r2SCAN+U predicts that rhombohedral NiMoO₃ in R3c has a ΔEf of -1.64 eV per atom.
DFT (r2SCAN) predicts that Ca4Pd3Pt3Be2 in R-3m has a ΔEf of -0.79 eV per atom.
DFT (r2SCAN) gives SrNi2B2 in Cmcm a ΔEf of -0.39 eV per atom.
DFT (PBE) predicts that Na7Bi2 in Pn-3m has a ΔEf of -0.25 eV per atom.
r2SCAN+U gives Ag3V2F14 in C2/m a ΔEf of -2.21 eV per atom.
DFT (r2SCAN) predicts that trigonal LaLu₂Pt₂ in P3m1 has a ΔEf of -1.08 eV per atom.
In the lab, LiPb (ζ) shows a formation enthalpy of -61.2 kJ/mol. DFT (r2SCAN) predicts that rhombohedral LiPb in R-3m has a ΔEf of -0.24 eV per atom.
vdW-DF-cx gives hexagonal AsS₃ in P6 a ΔEf of 0.05 eV per atom.
r2SCAN+rVV10 predicts that tetragonal ZrCuSiAs in P4/nmm has a ΔEf of -0.70 eV per atom.
DFT (r2SCAN) predicts that triclinic Cu₃TiO₄ in P-1 has a ΔEf of -1.60 eV per atom.
DFT (r2SCAN) gives cubic LiCuBe₄ in F-43m a ΔEf of -0.07 eV per atom.
DFT (r2SCAN) predicts that Mn2Co4SbAs in P4/mmm has a ΔEf of -0.17 eV per atom.